According to r²SCAN with spin–orbit coupling, half-Heusler PtScSb (remark: The undoped crystal's own electrons and holes change the coefficient by 10 μV/K or more up to 10¹⁸ per cm³ at 600 K and up to 10¹⁹ at 900 K, and the second set's often at heavier doping and lower temperature too. Those values hang on the gap, and on giving electrons and holes the same relaxation time. HSE06 gives these bands a gap of 0.79 eV) has a thermopower of the undoped material at 300 K assuming DOS-proportional scattering of 976 μV/K, a thermopower of the undoped material at 600 K assuming DOS-proportional scattering of 502 μV/K and a thermopower of the undoped material at 900 K assuming DOS-proportional scattering of 342 μV/K.